{"compound": "Ba2Sn2S5", "space_group": "C2/m", "method": "r²SCAN+rVV10", "g(E_F) [per eV per atom]": 0.045}